Calculated properties

Zn3Al2Sn3N8 (Pm), Ge on the Sn site (site 1 of 3), substituted fraction x = 1/6 / r2SCAN+SOC / mean density of states in a window of roughly ±0.4 eV centred on EF: 0.107 states/eV per atom
V4CrCo (P4/mmm), neutral O interstitial, supercell size: 24 atoms / TM / mean density of states in a window of roughly ±0.4 eV centred on EF: 0.980 states/eV per atom
Sc2Ir (Fd-3m) / DFT (LDA) / mean density of states in a window of roughly ±0.4 eV centred on EF: 0.814 states/eV per atom
AlB2-type NbB2 (P6/mmm), Br substituting for B, 6.25% Br / SCAN / mean density of states in a window of roughly ±0.4 eV centred on EF: 0.332 states/eV per atom
MgTiCu4In2 (P4/mmm), Pt on the Cu site, substituted fraction x = 1/16 / GAM / mean density of states in a window of roughly ±0.4 eV centred on EF: 0.371 states/eV per atom
Ba3Sr2Ca (Cmmm), neutral Ba-on-Sr antisite defect, supercell size: 24 atoms / DFT (PBEsol) / mean density of states in a window of roughly ±0.4 eV centred on EF: 1.399 states/eV per atom
MgRhZn (I4mm), Sn substituting for Zn, 1 in 9 / hybrid DFT (HSE06) / mean density of states in a window of roughly ±0.4 eV centred on EF: 0.220 states/eV per atom
Pd3NiSn6 (P21/c) / HISS / mean density of states in a window of roughly ±0.4 eV centred on EF: 0.313 states/eV per atom
Sc2NO (R-3m), neutral B interstitial, supercell size: 28 atoms / DFT (r2SCAN) / mean density of states in a window of roughly ±0.4 eV centred on EF: 0.208 states/eV per atom
VPd6Sb (P4/mmm), neutral C interstitial, supercell size: 32 atoms / DFT (r2SCAN) / mean density of states in a window of roughly ±0.4 eV centred on EF: 0.621 states/eV per atom / spin polarization near the Fermi level: 32.36 % / net spin magnetic moment per cell: 6.65 μ_B / highest spin moment of any atom: 1.957 μ_B
MgHf4S8 (C2/m), P on the S site (site 2 of 3), substituted fraction x = 1/16 / hybrid DFT (HSE06) / mean density of states in a window of roughly ±0.4 eV centred on EF: 0.274 states/eV per atom
Ba2MgAu4Si3 (P-4m2) / optB88-vdW / mean density of states in a window of roughly ±0.4 eV centred on EF: 0.432 states/eV per atom
Pd6Sn2Te (P-62m), neutral Sn-site vacancy, supercell size: 27 atoms / r2SCAN+SOC / mean density of states in a window of roughly ±0.4 eV centred on EF: 0.322 states/eV per atom
Ta4Nb5 (P-3m1) / hybrid DFT (HSE06) / mean density of states in a window of roughly ±0.4 eV centred on EF: 1.155 states/eV per atom
PdAl (P213), Cu substituting for Al, 1 in 16 / DFT (PBEsol) / mean density of states in a window of roughly ±0.4 eV centred on EF: 0.335 states/eV per atom
Cu3Si (C2/m), Bi on the Si site, substituted fraction x = 1/8 / HSE12s / mean density of states in a window of roughly ±0.4 eV centred on EF: 0.249 states/eV per atom
Chevrel-phase YMo6S8, neutral S-site vacancy (next to 3 Mo and 1 Y), supercell size: 30 atoms / DFT (PBEsol) / mean density of states in a window of roughly ±0.4 eV centred on EF: 0.383 states/eV per atom
Co5Pt3Ni6 (P3m1), Al on the Ni site (site 5 of 6), dopant: Al, 16.7% / DFT (PBEsol) / mean density of states in a window of roughly ±0.4 eV centred on EF: 1.246 states/eV per atom / spin polarization near the Fermi level: -59.70 % / net spin magnetic moment per cell: 11.77 μ_B / highest spin moment of any atom: 1.844 μ_B
Zr2PdNi3In2 (P-4m2), Y on the Zr site, substituted fraction x = 1/8 / hybrid DFT (HSE06) / mean density of states in a window of roughly ±0.4 eV centred on EF: 0.502 states/eV per atom
CrCo7 (Fm-3m) / DFT (r2SCAN) / mean density of states in a window of roughly ±0.4 eV centred on EF: 0.906 states/eV per atom / spin polarization near the Fermi level: -8.08 % / highest spin moment of any atom: 2.309 μ_B
FrCrN2 (Fd-3m) / r2SCAN+rVV10 / mean density of states in a window of roughly ±0.4 eV centred on EF: 0.400 states/eV per atom
Ta2W4Mo (Cm), neutral Mo-on-Ta antisite defect (next to 1 Mo, 2 Ta and 5 W), supercell size: 28 atoms / r2SCAN+SOC / mean density of states in a window of roughly ±0.4 eV centred on EF: 0.395 states/eV per atom
La6As2SbBiP2 (C2/m) / BEEF-vdW / mean density of states in a window of roughly ±0.4 eV centred on EF: 0.153 states/eV per atom
Hf2ZnC (P63/mmc), B substituting for C, 1 in 8 / r2SCAN+SOC / mean density of states in a window of roughly ±0.4 eV centred on EF: 0.544 states/eV per atom
TaIrNi4 (F-43m) / WC / mean density of states in a window of roughly ±0.4 eV centred on EF: 1.093 states/eV per atom
HfZrV2C3N (P2/m) / r2SCAN+SOC (remark: doubtful: the cells may differ in a second way, such as a distortion that only some of them made, so their differences needn't come from the stated change) / mean density of states in a window of roughly ±0.4 eV centred on EF: 0.393 states/eV per atom
Ti6Ge2Si (P31m) / DFT (r2SCAN) / mean density of states in a window of roughly ±0.4 eV centred on EF: 0.630 states/eV per atom
MgYAu2 (P4/mmm) / hybrid DFT (HSE06) / mean density of states in a window of roughly ±0.4 eV centred on EF: 0.409 states/eV per atom / polycrystalline shear modulus in the Voigt-Reuss-Hill approximation: 33.04 GPa / Young's modulus (Voigt–Reuss–Hill average): 87.22 GPa / C11: 113.2 GPa / C12: 51.97 GPa / C13: 69.37 GPa
V6RhCu (Pm-3), neutral Cu-site vacancy, supercell size: 32 atoms / DFT (PBEsol) / mean density of states in a window of roughly ±0.4 eV centred on EF: 1.100 states/eV per atom
orthorhombic PtSi (Pnma), Pb on the Si site, dopant: Pb, 12.5% / DFT (r2SCAN) / mean density of states in a window of roughly ±0.4 eV centred on EF: 0.246 states/eV per atom
Ta3Ni (Pm-3n), neutral Ta vacancy, 32-atom cell / DFT (PBEsol) / mean density of states in a window of roughly ±0.4 eV centred on EF: 0.883 states/eV per atom
ScNi8Au3 (R3m) / r2SCAN+rVV10 / mean density of states in a window of roughly ±0.4 eV centred on EF: 1.052 states/eV per atom